Calculated properties

## Rh3 Sn2 Y1 in No. 191
r2SCAN meta-GGA results
electrons per atom (filled shells, Y 4d): 1.8
band centre from the Fermi level (filled shells, Y 4d): -2.37 eV
electrons per atom (filled shells, Rh 4d): 8.5
band centre from the Fermi level (filled shells, Rh 4d): -2.39 eV
electrons per atom (filled shells, Sn 5s): 1.3
band centre from the Fermi level (filled shells, Sn 5s): -8.34 eV